1. Cu3 S1 Se3 V1 (R3m): r²SCAN hole eff. mass (directional harmonic avg.) 0.597 m_e, G_Hill 24.84 GPa, Young's modulus (Voigt–Reuss–Hill average) 62.17 GPa, second-order elastic constant C11 75.47 GPa, second-order elastic constant C12 24.68 GPa
2. aluminium nitride (AlN) (F-43m): vdW-DF-cx (remark: doubtful) hole eff. mass (directional harmonic avg.) 0.663 m_e
3. S5 Se2 Te1 Zn8 (P3m1): AM05 (remark: doubtful: the gap is so narrow that the bands may be inverted) hole eff. mass (directional harmonic avg.) 0.274 m_e
4. Br4 Ge1 Pb1 (C2/m): optB88-vdW hole eff. mass (directional harmonic avg.) 1.088 m_e
5. intermetallic Ta₂Pt₂AlIn (P-4m2): r²SCAN (remark: doubtful) hole eff. mass (directional harmonic avg.) 0.224 m_e
6. tantalum tin oxide (Ta₂SnO₆) (C2/c): r²SCAN hole eff. mass (directional harmonic avg.) 1.154 m_e
7. H6 Pb2 Zn1 (P2₁/c): r2SCAN-L hole eff. mass (directional harmonic avg.) 0.455 m_e
8. N8 Si5 Zr1 (F-43m), constrained to the GeSi₅N₈ lattice: PBEsol hole eff. mass (directional harmonic avg.) 1.477 m_e